Simulation summary

DFT-PBE gives the (111) surface plane of W [Im-3m, No. 229] (7.3 Å thick film) an electron work function of 4.31 eV. In the lab, it shows a work function of 4.47 eV (bcc, single crystal, (111) face, field emission retarding potential). hybrid DFT (HSE06) predicts that the (10-10) surface plane of wurtzite InN (12.3 Å thick film) has an electron affinity χ of 4.78 eV. Experiment gives InN (P63mc) an electron affinity of 5.7 eV. r²SCAN+D3(BJ) predicts that Hf4N3 [I4/mmm, No. 139] has an E_form of -1.68 eV/atom. DFT (r2SCAN) predicts that the (110) surface plane of ZrGeTe4 [Cmc21, No. 36] (11.6 Å thick film) has a valence band maximum below the vacuum level of 4.87 eV. PET-OMat-S (machine-learned potential) predicts that Co2Rh [P-3m1, No. 164] has a minimum optical phonon frequency ω_min at the Γ point (imaginary modes negative) of 108.7 cm-1. DFT-PBEsol predicts that a Se_I center in a sheet of Sb2S2BrI (Se doping level: 16.7%) (remark: doubtful) has a valence band maximum below the vacuum level of 5.56 eV. DFT-PBE predicts that a V_Sb× center in marcasite-type RuSb2 (24-site supercell) has a calculated energy gap between occupied and unoccupied states of 0.000 eV. PBE+D3(BJ) predicts that a 2D form of AgP2VSe6 [C2, No. 5] (2-layer) has an electron affinity χ of 4.79 eV. DFT (r2SCAN) predicts that a slab model of the (110) surface of BP (film thickness ~8 Å) has an electron affinity χ of 5.11 eV. DFT-PBEsol gives Bi3InPd4Au8 [I4/mmm, No. 139] an average volume per atom of 18.4 Å^3/atom. DFT (r2SCAN) gives Se substituting for Te in CdZn3S3Te [P3m1] (1 in 4) a substitution energy of -0.83 eV. RPBE gives the (110) surface plane of zinc-blende AlN (7.8 Å thick film) a valence band maximum below the vacuum level of 5.37 eV. As measured, AlN (P63mc) has an ionisation energy of 9.5 eV (air-exposed epitaxial film, unchanged after sputter and anneal, synchrotron ARUPS). DFT-PBEsol predicts that a neutral Au vacancy in AuSn [Cmcm] (under -1.5% of biaxial strain in the (11-20) plane, 32-atom cell) has an average DOS within approximately ±0.4 eV of the Fermi level of 0.372 states/eV per atom. DFT-PBEsol gives the (100) surface of InGaAlSb3 [Imm2] (8.9 Å film) an electron affinity χ of 4.02 eV. DFT-PBEsol gives cubic perovskite PbCsCl3 an E_form of -1.55 eV/atom. DFT-PBE predicts that a Zn_Ga center (site 3 of 3) in Al3Ga3N5As [Cm, No. 8] (Zn doping level: 16.7%) (remark: doubtful) has an average DOS within approximately ±0.4 eV of the Fermi level of 0.024 states/eV per atom. PBE+D3(BJ) predicts that GaIn2Se2S [Cm, No. 8] has a hole eff. mass (directional harmonic avg.) of 0.161 m0. DFT-PBEsol gives a V_S× center (site 4 of 4) in Zn5S4Se [Cm, No. 8] (30-atom cell, chemical potentials of the pure elements) a defect formation enthalpy ΔH_f of 3.75 eV. r²SCAN+rVV10 gives a sheet of ScBiSb2Se2Te4 (remark: doubtful: it includes the strain energy of another functional's geometry) an enthalpy of mixing from the two-dimensional end members BiSbSeTe2 and ScSbSeTe2 of the same structure type of 5.273 meV per atom. DFT-PBEsol gives a Sn_Nb center in NbTaLi2O6 [R3, No. 146] (1 of 4 replaced) a total spin magnetic moment of the cell of 0.999 Bohr magnetons and a maximum spin magnetic moment on a single atom of 0.086 Bohr magnetons. PET-OMat-S (machine-learned potential) gives TiHfN [Cmmm, No. 65] an average volume per atom of 13.9 Å^3/atom. DFT-PBEsol gives orthorhombic perovskite ScYO3 an E_form of -3.67 eV/atom. HSE06@PBE predicts that β-Si3N4 [P63/m] has a calculated band gap E_g of 5.78 eV. When Si3N4 (amorphous) is measured, the band gap is 5.0 eV (stoichiometric). DFT-PBEsol gives rhombohedral ScF3 [R-3c, No. 167] a ρ of 2.609 g cm⁻³, a mean nearest-neighbor separation of 2.010 Å, a cell length a of 5.681 Å, a length of lattice vector c of 13.93 Å and an average distance between Sc and its 6 nearest neighbours of 2.010 Å. In the lab, it shows a density of 2.62 g/cm³.